DFT results

PW6B95-D3(BJ)//ωB97X-D3(BJ) run on intermediate in the gas-phase formation of RhH(SiH3)Cl(PF3)2 from RhCl(PF3)2 and SiH4 via oxidative addition, singlet, with both the old and the new bonds (remark: not checked against measurements) finished: enthalpy at 298 K with respect to the infinitely separated reactants = -75.0 kJ/mol